compound & space group & case & method & remark & binding energy to the dislocation (positive if they attract, charge -1) [eV] & binding energy to the dislocation (positive if they attract, charge 0) [eV] \\
\hline
SiC & F-43m & substitutional Ga on the Si site at the C-core 30° Shockley partial, Burgers vector 1/6⟨112⟩, line along ⟨110⟩, glide plane (111), core structure: glide set, with its core atoms paired along the line, one defect per 12.3 Å of line & HSE06 on r2SCAN geometries & the same calculation in r2SCAN missed its lab check in Si & 0.46 & 1.11 \\